We ran ωB97M-V//ωB97X-D3(BJ) on gas-phase negative ion formation via e⁻ + SiHClI → SiHCl⁻ + I (remark: not checked against measurements) and found that its thermodynamic threshold energy at 0 K is 0.66 eV.
When the gas-phase dissociative ionization e⁻ + SnCl4(NMe3) → SnCl3(NMe3)⁺ + Cl + 2 e⁻ is calculated with ωB97M-V//ωB97X-D3(BJ) (remark: not checked against measurements), the thermodynamic threshold energy at 0 K is 9.87 eV.
We ran ωB97M-V//ωB97X-D3(BJ) on the gas-phase dissociative electron attachment e⁻ + Ti(MeCp)F3 → Ti(MeCp)F2 + F⁻ (remark: not checked against measurements) and found that its thermodynamic threshold energy at 0 K is 1.88 eV.
When the gas-phase dissociative ionization e⁻ + Cr(acac) → Cr + acac⁺ (rearranged) + 2 e⁻ (acac: acetylacetonato) is calculated with B2GP-PLYP-D3(BJ)//ωB97X-D3(BJ) (remark: not checked against measurements), the thermodynamic threshold energy at 0 K is 11.93 eV.
We ran r²SCAN-D4//ωB97X-D3(BJ) on the gas-phase ion-pair formation e⁻ + HfClBr → HfCl⁺ + Br⁻ + e⁻ (remark: not checked against measurements) and found that its thermodynamic threshold energy at 0 K is 8.24 eV.
We ran CCSD(T)//ωB97X-D3(BJ) on the gas-phase dissociative electron attachment e⁻ + SiH2(OMe2) → SiH(OMe2)⁻ (as loosely held pieces) + H (remark: not checked against measurements) and found that its thermodynamic threshold energy at 0 K is 2.63 eV.
We ran CCSD(T)//ωB97X-D3(BJ) on the electron-induced dipolar dissociation of gaseous HNiPr$_{2}$ into H⁻ and (CH$_{3}$)$_{2}$CHNHC(CH$_{3}$)$_{2}$⁺ (parent molecule: diisopropylamine) (remark: not checked against measurements) and found that its thermodynamic threshold energy at 0 K is 7.94 eV.
We ran CCSD(T)//ωB97X-D3(BJ) on dissociative electron capture by HfF$_{2}$(OH) in the gas phase giving HfF$_{2}$ + OH⁻ (remark: not checked against measurements; the spin-orbit correction may lower a closed shell slightly too much) and found that its thermodynamic threshold energy at 0 K is 3.63 eV.
When the gas-phase dissociative ionization e⁻ + POBr3 → POBr2 + Br⁺ + 2 e⁻ is calculated with r²SCAN-D4//ωB97X-D3(BJ) (remark: not checked against measurements), the thermodynamic threshold energy at 0 K is 14.56 eV.
We ran PBE0-D3(BJ)//ωB97X-D3(BJ) on the gas-phase DEA channel Rh(SiH$_{3}$)(CO)$_{2}$ + e⁻ → Rh(CO)$_{2}$⁻ + SiH$_{3}$ (remark: not checked against measurements) and found that its thermodynamic threshold energy at 0 K is 0.77 eV.
When gas-phase negative ion formation via e⁻ + SbF$_{3}$ → SbF$_{2}$⁻ + F is calculated with PBE0-D3(BJ)//ωB97X-D3(BJ) (remark: not checked against measurements), the thermodynamic threshold energy at 0 K is 3.48 eV.
When the gas-phase ion-pair formation e⁻ + Pt(CO)2(SMe2) → Pt(CO)2⁻ + Me2S⁺ + e⁻ is calculated with ωB97M-V//ωB97X-D3(BJ) (remark: not checked against measurements), the thermodynamic threshold energy at 0 K is 8.47 eV.